DFT results

With PET-OMat-S (machine-learned potential), we obtain for Nb₅WCo₄ (P4/mmm, no. 123) (remark: doubtful: it relaxed to a cell whose proportions differ from the given one's by over 8%) an elastic stiffness constant C44 of 55.70 GPa, a ν_H of 0.366, an isotropic aggregate V_P of 5.055 km/s, a v_t (polycrystal) of 2.327 km/s and a Debye temperature (elastic) of 314.5 K.

With PET-OMat-S (machine-learned potential), we obtain for BaEu₄Y₄ (I4/mmm, no. 139) an elastic stiffness constant C44 of 18.39 GPa, a ν_H of 0.262, an isotropic aggregate V_P of 2.597 km/s, a v_t (polycrystal) of 1.474 km/s and a Debye temperature (elastic) of 145.0 K.

With PET-OMat-S+D3(BJ) (machine-learned potential), we obtain for MgCu₂TiTe₄ (I-42m, no. 121) an elastic stiffness constant C44 of 11.30 GPa, a ν_H of 0.414, an isotropic aggregate V_P of 3.549 km/s, a v_t (polycrystal) of 1.361 km/s and a Debye temperature (elastic) of 151.4 K.

With SevenNet-l3i5 (machine-learned potential), we obtain for LiZn₂AlSe₄ (I-4, no. 82) an elastic stiffness constant C44 of 25.58 GPa, a ν_H of 0.323, an isotropic aggregate V_P of 4.132 km/s, a v_t (polycrystal) of 2.114 km/s and a Debye temperature (elastic) of 246.5 K.